DFT results

At the r2SCAN+rVV10 level, SiH3(NMe2) adsorbed on Ru(0001), with a quarter layer of O in hcp hollows (2×2) (coverage 0.99 per nm², intact) (remark: at best metastable, as a reacted form is lower in r2SCAN+rVV10) shows a surface deformation energy of 0.14 eV, an adsorbate deformation energy of 0.28 eV, an interaction energy of the deformed adsorbate and surface of -1.72 eV and a nonlocal dispersion contribution to the adsorption energy of -0.59 eV. According to PBEsol + Landauer transport, W at the Σ3 (111)[1-10] STGB in bcc Mo (substituting for Mo, 5.82 solute atoms per nm²) (remark: the same calculation in r2SCAN missed its lab check on pure metals' clean boundaries; the solute hardly binds there; the solute's site lies off the boundary plane; may not be converged) has an added area-specific resistance vs. the undoped boundary of 0.039 fΩ m², a RA product of 0.812 fΩ m², a ⟨R⟩, average electron reflection probability of 50.3 % and an area-normalised Landauer conductance, G/A of 0.6202 ×10¹⁵ S/m². At the PBEsol on r2SCAN+rVV10 geometries level, Ruddlesden-Popper Sr3Ti2O7 with 2 Ca for Sr in 2 formula units (lowest arrangement found, stress-free, space group Cc, the ideal Ruddlesden-Popper cell's axes a ≤ b) (remark: not checked against measurements) shows an average Born effective charge of Ca along the a axis of 2.33 e, an avg. Ca Born effective charge (BEC, bb component) of 2.33 e, a mean Z*cc(Ca) of 2.93 e, an average Born effective charge of Sr along the a axis of 2.46 e, an avg. Sr Born effective charge (BEC, bb component) of 2.46 e and a mean Z*cc(Sr) of 2.55 e. According to ωB97M-V//r2SCAN+rVV10, Mo(CO)6 adsorbed on a full inhibitor layer of methanethiol (bound by MeSH + OH* → CH3S* + H2O; 4.5 per nm²), less one molecule per cell, on amorphous Al2O3 with 7.2 OH per nm² (1.11 nm² cell) (remark: not checked against measurements; includes a rearrangement of the surface; one patch of a glass that a learned potential made; the slab has a lower form) has a molecular E_ads, negative for exothermic adsorption of -0.79 eV. According to RPBE on rescaled r2SCAN geometries, an iodine interstitial (I_i) in cubic Ir in Fm-3m, no. 225 (under 1 bar each of HI and H2, if no compound forms) (remark: not checked against measurements; the small cell strains the interstitial, raising its energy) has a log10 of the iodine solubility (atoms per host atom) at 100 °C of -172.1, a log10 of the iodine solubility (atoms per host atom) at 400 °C of -98.1 and a log10 of the iodine solubility (atoms per host atom) at 800 °C of -63.8. According to HSE06 on r2SCAN geometries, an O atom (neighbours Ga at 1.88 Å (which has 4 O), Zn at 1.99 Å (4 O), Zn at 2.00 Å (4 O), In at 2.48 Å (5 O); 2.78 Å from the defect) at an O vacancy (charge +1; the missing O was bonded to 2 In and 2 Zn; nearest metals Zn at 1.8 Å, In at 2.0 Å, Zn at 2.1 Å, In at 2.4 Å and Ga at 3.4 Å) in a-InGaZnO4 model prepared by cooling at 270 K/ps (remark: not checked against measurements; a learned potential made the glass; it may ionize in a larger cell; this form is never the stable one in HSE06) has an isotropic component of the ¹⁷O hyperfine tensor of -88.0 MHz, a ¹⁷O hyperfine principal value (smallest in magnitude) of -81.0 MHz, a ¹⁷O hyperfine principal value (intermediate in magnitude) of -81.0 MHz and a ¹⁷O hyperfine tensor eigenvalue of greatest magnitude of -102 MHz. At the r2SCAN ΔSCF level, In on Ga's site next to a vacancy of O in β-Ga2O3 in C2/m (charge 0, on the O site with 3 Ga at 1.84 to 1.94 Å and the Ga site with 4 O at 1.84 to 1.87 Å, atom: Ga with 3 O at 1.86 to 1.91 Å and 1 In at 2.56 Å, 1.7 Å from the defect) (remark: such values missed their lab check, which had only other elements) shows a Ga 2p BE shift referenced to the same crystallographic site in the pristine host of -0.35 eV, a Ga 2p core-level binding energy shift relative to the average over Ga sites in the perfect crystal of -0.31 eV, an initial-state contribution to the Ga 2p core-level shift relative to the same site in the perfect crystal of 0.18 eV and a core-hole screening component of the gallium 2p XPS chemical shift vs. the same crystallographic site in the defect-free crystal of -0.53 eV. According to PBEsol + Boltzmann transport with a constant relaxation time, AuCu3-type YSn3 in Pm-3m (r2SCAN structure) (remark: the same calculation in r2SCAN missed its lab check on Hall coefficients for a constant mean free path; the mean Hall coefficient's sign depends on the scattering that is assumed) has a low-field Hall coefficient R0 at T = 295 K of 0.116 ×10⁻¹⁰ m³/C. According to transition-state theory on HSE06-D3(BJ)//r2SCAN+rVV10, the reaction C2H3O2* + H2O → AcOH + OH* at a full inhibitor layer of acetic acid (bound by AcOH + OH* → C2H3O2* + H2O; 4.5 per nm²) on hydroxylated monoclinic ZrO2(-111) facet bearing 4.5 bridging OH groups per square nanometer (1.33 nm² cell, gas at 10 Pa) (remark: r2SCAN+rVV10 missed its lab check on layers' densities and losses) has an activation energy from the local Arrhenius slope for gaseous product desorption at 250 °C of 0.86 eV and a log10 of the desorption rate constant of the gaseous product in s⁻¹ at 250 °C of 10.3. At the BEEF-vdW on rescaled rev-vdW-DF2 geometries level, P substituting for one Ti atom at a depth of 4.2 Å in Al-terminated γ-TiAl(110) (indices of the four-atom cell) (remark: the same calculation in rev-vdW-DF2 missed its lab check on pure metals) shows a formation energy of substitutional P at the Ti site relative to PH3(g) − 3/2 H2(g) and Ti(s) of -0.26 eV. At the transition-state theory on rev-vdW-DF2//r2SCAN+rVV10 level, the reaction [C3H4F3S]* + MoO2Cl2 → Cl* + [C3H4F3S]MoO2Cl at a full inhibitor layer of CF3C2H4SH (bound by CF3C2H4SH + NH2* → C3H4SF3* + NH3; 3.4 per nm²), less one molecule per cell, on amorphous Si3N4 surface with 4.3 NH2 nm⁻² and 4.3 NH nm⁻² (1.16 nm² cell, gas at 10 Pa) (remark: not checked against measurements; a higher saddle may lie on the way; a lower path may exist; an unconfirmed saddle; its edge-sharing tetrahedra may be unusually reactive; one patch of a glass that a learned potential made; the reference layer relaxed to a lower form; the slab has a lower form; with estimated vibrations) shows a log10 of the forward rate constant from the adsorbed state (s⁻¹) at 400 °C of 1.3. At the r2SCAN-D4//ωB97X-D3(BJ) level, the gas-phase ion-pair formation e⁻ + LaH(OMe)2 → LaH(OMe)⁺ + OCH3⁻ + e⁻ (remark: not checked against measurements) shows a 0 K thermochemical threshold energy of 8.32 eV. According to ωB97X-D3(BJ), gaseous SiF3(NEt2)⁺ (doublet, cation of: (diethylamino)trifluorosilane) has a Si–F distance (center to ligand) of 1.556 angstrom, a Si-N internuclear distance of 1.803 angstrom, a F-Si-F bond angle (min.) of 112 degrees, a maximum F–Si–F valence angle of 113 degrees, a min ∠F-Si-N of 105 degrees and a maximum bond angle θ(F-Si-N) of 107 degrees. At the ωB97M-V//r2SCAN+rVV10 level, the reaction O-H* + Ru(PhEt)(Et-chd) → O-Ru(Et-chd)(PhEt·H)* (Ru(PhEt)(Et-chd) = (1-ethyl-1,4-cyclohexadiene)(ethylbenzene)ruthenium) on amorphous SiO2 with 4.1 OH per nm² (1.45 nm² cell) (remark: r2SCAN+rVV10 missed its lab check on barriers; a lower path may exist; an approximate top, which may be no true saddle; one patch of a glass that a learned potential made; the slab has a lower form) shows an ETS − E(separated reactants) of 0.05 eV. At the harmonic free energies on rev-vdW-DF2 level, NO* on Co/Si-terminated CoSi2(110) (1.21 nm² cell) (remark: not checked against measurements; rough, and ignores reactions; a lower bound, as no denser layer was counted) shows a thermodynamic equilibrium coverage (T = 200 °C, p = 10 Pa NO) of 9.9 per nm², a thermodynamic equilibrium coverage (T = 300 °C, p = 10 Pa NO) of 9.9 per nm² and a thermodynamic equilibrium coverage (T = 400 °C, p = 10 Pa NO) of 9.9 per nm². At the r2SCAN+rVV10//rev-vdW-DF2 level, solid Ti(C7H9N)Br4 (C7H9N has SMILES Cc1cccc(C)n1) (molecular crystal, space group C2, 2 formula units per primitive cell) (remark: the same calculation in rev-vdW-DF2 missed its lab check on differences between like compounds) shows an electronic sublimation energy (no vibrational corrections) of 122.0 kJ/mol and a Δ_subH at 298 K of 117.8 kJ/mol.